First-principles data

Q: What does DD-RSH-CAM give for a Cl dopant on a Te site (Cl_Te) in BiSbTe3 (P2/m) (ordered alloy, 1e, local environment 2Sb+4Bi, average bond 3.23 Å)?
A: The nearest-neighbor Cl-Bi distance (charge state +1) is 3.20 Å and the distance of the Cl atom from the lattice site, charge +1 is 0.02 Å.